| formula | space group | functional | result |
|---|---|---|---|
| Ti2B3 | Cmcm, No. 63 | DFT-r2SCAN | percent change of axes for 1 percent of volume (a) 0.39; percent change of axes for 1 percent of volume (b) 0.32; percent change of axes for 1 percent of volume (c) 0.29 |
| YPtGe | Pnma, No. 62 | DFT-r2SCAN | percent change of axes for 1 percent of volume (a) 0.47; percent change of axes for 1 percent of volume (b) 0.27; percent change of axes for 1 percent of volume (c) 0.27 |
| Ga2SnO4 | Ama2 | DFT-r2SCAN | percent change of axes for 1 percent of volume (a) 0.31; percent change of axes for 1 percent of volume (b) 0.46; percent change of axes for 1 percent of volume (c) 0.23 |
| In4AsP3 | Amm2, No. 38 | r2SCAN+rVV10 | percent change of axes for 1 percent of volume (a) 0.34; percent change of axes for 1 percent of volume (b) 0.34; percent change of axes for 1 percent of volume (c) 0.32 |
| NaBaPdH3 | P6_3/mmc, No. 194 | DFT-r2SCAN | percent change of axes for 1 percent of volume (a) 0.33; percent change of axes for 1 percent of volume (c) 0.34 |
| YBi2Cu2O4Se2 | I4/mmm | r2SCAN+rVV10 | percent change of axes for 1 percent of volume (a) 0.20; percent change of axes for 1 percent of volume (c) 0.61 |
| barium thioaluminate (BaAl2S4) | Cccm, No. 66 | r2SCAN+rVV10 | percent change of axes for 1 percent of volume (a) 0.19; percent change of axes for 1 percent of volume (b) 0.42; percent change of axes for 1 percent of volume (c) 0.39 |
| Bi2GeO5 | Cmc21 | DFT-r2SCAN | percent change of axes for 1 percent of volume (a) 0.21; percent change of axes for 1 percent of volume (b) 0.35; percent change of axes for 1 percent of volume (c) 0.44 |
| La2Rh2In | P4/mbm, No. 127 | DFT-r2SCAN | percent change of axes for 1 percent of volume (a) 0.35; percent change of axes for 1 percent of volume (c) 0.30 |
| Ti3Si | P4_2/n, No. 86 | DFT-r2SCAN | percent change of axes for 1 percent of volume (a) 0.32; percent change of axes for 1 percent of volume (c) 0.35 |
| 3R-gallium selenide | - | r2SCAN+rVV10 | percent change of axes for 1 percent of volume (a) 0.14; percent change of axes for 1 percent of volume (c) 0.73 |
| BaAu2S2 | I4_1/amd, No. 141 | r2SCAN+rVV10 | percent change of axes for 1 percent of volume (a) 0.44; percent change of axes for 1 percent of volume (c) 0.12 |